Calculated properties

When the (111) twin boundary in MnP-type NiSi with interstitial F (most stable site, solute coverage of 1 atom per 1.14 nm²) is calculated with r²SCAN, the shortest F-Si distance from the solute is 1.76 Å, the shortest F-Ni distance from the solute is 2.15 Å, the Bader charge of the F solute is -0.99 e and the Voronoi volume of the F solute is 13.2 Å³.